First-principles data

amorphous In-Ga mixed oxide with a molar In-to-Ga ratio of 1:5, O atom (bonded to 3 Ga at 1.86 to 2.09 Å), pristine structure from quench run 4 by DFT (r2SCAN) (remark: such values missed their lab check; a learned potential made the glass) → C_Q (e²qQ/h) of ¹⁷O 7.03 MHz, quadrupole asymmetry parameter η 0.18
hydroxylated wurtzite ZnO(10-10), with 3.0 terminal OH, 3.0 bridging OH and 3.0 H2O per nm², surface O atom (bonded to H and Zn, and to Zr of the adsorbate; donating an H bond to O; level with the adsorbate-free surface's top heavy atom; one of 2 alike) beside the adsorbed product of the step O-H* + ZrCl4 → O-ZrCl3* + HCl, coverage 0.75 per nm² by r2SCAN on r2SCAN+rVV10 geometries (remark: the product may have lower forms) → initial-state Bader charge of O (no core hole) -1.33 e, final-state Bader charge of O, including the core-hole charge -0.85 e, spread of the O 1s initial-state shifts across like atoms (highest minus lowest) 0.32 eV
SiO2 (amorphous, F coverage 4.1 nm⁻²), etch step (*O)SiF3 + CH3F(g) → *OCH3 + SiF4(g) (CH3F breaking the last Si-O back bond; once the site has reacted with 2 HF), initial coordination shell of the reacting Si: 3 F at 1.56, 1.57 and 1.57 Å plus 1 O at 1.60 Å, scissile bond 1.60 Å, supercell area 1.45 nm² by HSE06-D3(BJ)//r2SCAN+rVV10 with a CCSD(T) cluster correction (remark: not checked against measurements; one patch of a glass that a learned potential made; one site of one small amorphous model; the surface is metastable, as it has a lower form) → pre-reaction adsorption energy (negative = favorable) -0.34 eV, relative energy of the separated products (separated reactants = 0) -0.06 eV, ΔE (separated reactants → adsorbed products) -0.04 eV, desorption energy of the gas-phase product -0.02 eV
Si2Cl6* scission to SiCl2SiCl3* + Cl* over Ni-terminated δ-phase Ni2Si (100) (lattice axes b < a < c) carrying 1.9 preadsorbed CH2CHCH2 per nm², A = 1.05 nm² by rev-vdW-DF2 (remark: this method missed its lab check on clean surfaces' barriers; the saddle is mainly another motion than the bond's breaking; the clean surface's value is doubtful) → transition-state energy relative to that on the clean surface, both referenced to the gas phase 0.05 eV
gas-phase abstraction Ru(cod)(CO)3 + CH3 → Ru(cyclo[CH2CH2CHCHCH2CHCHCH])(CO)3 + CH4, cod: 1,5-cyclooctadiene by r2SCAN-D4//ωB97X-D3(BJ) (remark: the same calculation in ωB97M-V missed its lab check on activation energies) → enthalpic barrier at 298 K from infinitely separated reactants along the doublet reaction path 12.9 kJ/mol
CaF2 (space group Fm-3m), O on F's site next to O on F's site, charge +2, Cs but nearly C2v symmetry, atom: one of the defect's two O, with 1 O and 2 Ca as neighbours by DFT (r2SCAN) → Einstein frequency along the stiffest axis (all other atoms fixed) 1069 cm⁻¹, middle principal Einstein frequency of the atom with the rest of the lattice held fixed 345 cm⁻¹, Einstein-oscillator wavenumber ν̃_E for one atom vibrating along its axis of smallest force constant in an otherwise rigid lattice 116 cm⁻¹
W(110) (clean surface), surface W atom (bonded to 10 W, and to C of the adsorbate; level with the adsorbate-free surface's top heavy atom; one of 4 alike) beside reacted CF3 (split into CF (on W) and 2 × F (on W)), adsorption density 0.88 nm⁻² by r2SCAN ΔSCF on r2SCAN+rVV10 geometries (remark: its lab check passed, but had no case like this; other products may be lower) → W 4f7/2 BE (vs. EF, one-point calibration to experiment) 31.17 eV, XPS chemical shift of W 4f7/2 from the substrate component -0.22 eV, initial-state contribution to the W 4f7/2 core-level shift relative to the substrate peak -0.14 eV, W 4f7/2 core-level shift from the substrate line (final-state part only) -0.08 eV
near-interfacial V_O in an amorphous La2O3/HfO2 bilayer, both layers amorphous, within a-La2O3, 4.5 Å beyond interface 2, first shell of 4 La by hybrid DFT (HSE06) (remark: one site in one model) → net spin moment, q = +1 1 μ_B, R_min(La-La) across the vacancy (charge +1) 3.88 Å, largest atomic Hirshfeld spin population, on La, charge state +1 0.23 μ_B
subsurface interstitial S under the Ti(0001) surface, 1.9 S atoms/nm², most stable site up to 2.15 Å deep by rev-vdW-DF2 (remark: magnetic, but relaxed without spin) → maximum relaxation distance of any host atom 1.19 Å, energy cost of distorting the host lattice 1.83 eV
monoclinic hafnia (space group P2_1/c, No. 14), nearest-neighbor Zr(Hf)–Sc(Hf) pair, charge +1, spin 1, about C1 symmetry, nucleus: O with 2 Hf at 2.16 to 2.26 Å and 1 Sc at 2.19 Å, 2.73 Å from the atom with the most spin by PBEsol on HSE06 geometries → ¹⁷O Fermi contact term -14.0 MHz, axial component of the ¹⁷O hyperfine tensor, (A∥ − A_iso)/2 -31.3 MHz, ¹⁷O quadrupole coupling constant -6.50 MHz, Voronoi atomic spin population ρ 0.581 electrons
InSb (F-43m) with Se on 1.56% of the Sb sites (2.3×10²⁰ cm⁻³), periodic array of neutral dopants, at the undoped r2SCAN+rVV10 lattice, no spin-orbit coupling by TASK on r2SCAN geometries (remark: not checked against measurements; the sampled k-points may miss some valleys) → EF − E_CBM of the pure host at equal electron concentration with a homogeneous compensating background charge 0.898 eV
single Mn adatom on single-layer WS2 with its in-plane lattice constant expanded by 1.5% in both directions by HSE06//r2SCAN+rVV10 (remark: the same calculation in r2SCAN+rVV10 missed its lab check on barriers; functionals disagree on its spin) → surface migration energy by the hopping mechanism, easiest direction 0.096 eV
cubic gallium arsenide, Ta(Ga), minimum-energy configuration at every charge state by hybrid DFT (HSE06) → V_rel (q = 0) 7.8 Å³, formation energy sensitivity to equibiaxial tensile strain in the (001) plane for the defect with charge 0, ∂E_form/∂ε -40 meV/%, strain derivative of the defect formation energy under uniaxial tension along [110], charge state 0 -20 meV/%
LaF3 (0001) surface, reaction La(tfac)3* → La vacancy + La(tfac)3(g) (tfac = trifluoroacetylacetonate) at a top La atom (originally bonded to 9 F), cell area 1.33 nm² by RPBE//r2SCAN+rVV10 (remark: not checked against measurements; a state may be metastable) → desorption energy (E_des) of the etch product -1.07 eV
Si2Cl6 on the Ni/Si-terminated (111) surface of NiSi at an initial CH2CHCH2 coverage of 1.7 nm⁻², A = 1.16 nm² by rev-vdW-DF2 (remark: this method missed its lab check on clean surfaces) → surface binding energy of the adsorbate, Eb (negative if bound) -0.63 eV, ΔΔE_ads vs. clean surface (positive = weaker binding) -0.08 eV
amorphous In-Ga-Zn-O (In:Ga:Zn = 4:2:3), Ga atom (bonded to 4 O; 3.97 Å from the defect) at an O vacancy (charge +2; the missing O was bonded to 4 In; nearest metals In at 2.3 Å, In at 2.5 Å, In at 2.6 Å, Zn at 3.2 Å and In at 3.4 Å) by DFT (r2SCAN) (remark: such values missed their lab check; a learned potential made the glass) → ⁷¹Ga C_Q -15.9 MHz, quadrupole asymmetry parameter η 0.62